Calculated properties

compound  symmetry  functional  result  observed
KNbO6W  Ima2, no. 46  HSE06  calculated minimum direct band gap 4.75 eV; theoretical density 4.84 g/cm3  -
HgRaSTe  Cmc21, no. 36  HSE06  calculated minimum direct band gap 1.45 eV  -
lithium silicofluoride (Li2SiF6)  P321, no. 150  HSE06  calculated minimum direct band gap 11.03 eV  -
Li3ReO5  P-1  r2SCAN  calculated minimum direct band gap 2.98 eV  -
GeHgTe5  I-4, no. 82  HSE06  calculated minimum direct band gap 0.86 eV  -
ClSSc  Pmmn, no. 59  HSE06  calculated minimum direct band gap 3.12 eV  -
disodium trititanate (Na2Ti3O7)  P21/m, no. 11  HSE06  calculated minimum direct band gap 4.86 eV  optical gap = 3.7 eV (pristine, undoped, UV-vis diffuse reflectance)
S4SiTl4  I-4, no. 82  r2SCAN+rVV10  calculated minimum direct band gap 1.81 eV  -